[r2SCAN meta-GGA] MnAlSi in P4/mmm: G-modulus = 153 GPa, Young modulus = 361 GPa
[r2SCAN meta-GGA] Fe3CoSb4 in P2/m: G-modulus = 52 GPa, Young modulus = 128 GPa
[r2SCAN+U] Li4Mn8Fe3AlO16 in P-4m2: G-modulus = 33 GPa, Young modulus = 90 GPa
[r2SCAN meta-GGA] Co15Ni2Pd in P-62m: G-modulus = 77 GPa, Young modulus = 207 GPa
[r2SCAN+U] orthorhombic perovskite TmFeO3: G-modulus = 94 GPa, Young modulus = 243 GPa
[r2SCAN+U] NiSi(BO3)2 in R-3: G-modulus = 126 GPa, Young modulus = 314 GPa
[r2SCAN meta-GGA] Fe3B4 in Immm: G-modulus = 163 GPa, Young modulus = 405 GPa
[r2SCAN+U] ZnFe3(P2O7)2 in P21/c: G-modulus = 41 GPa, Young modulus = 110 GPa
[r2SCAN meta-GGA] L21 Co2TiGe: G-modulus = 99 GPa, Young modulus = 256 GPa
[r2SCAN meta-GGA] BaCu2S2 in I4/mmm: G-modulus = 32 GPa, Young modulus = 84 GPa
[r2SCAN meta-GGA] Ta2CN in I41/amd: G-modulus = 162 GPa, Young modulus = 417 GPa
[r2SCAN+U] Fe8V7O24 in P1: G-modulus = 80 GPa, Young modulus = 211 GPa
[r2SCAN meta-GGA] NbVO5 in Pnma: G-modulus = 43 GPa, Young modulus = 115 GPa
[r2SCAN+rVV10] In2UO6 in Pbcn: G-modulus = 51.5 GPa, Young modulus = 139 GPa
[r2SCAN meta-GGA] Mn2Ga2Sn3Si2 in I4/mmm: G-modulus = 42 GPa, Young modulus = 109 GPa
[r2SCAN meta-GGA] Sc2CdGa in Fm-3m: G-modulus = 38.8 GPa, Young modulus = 100 GPa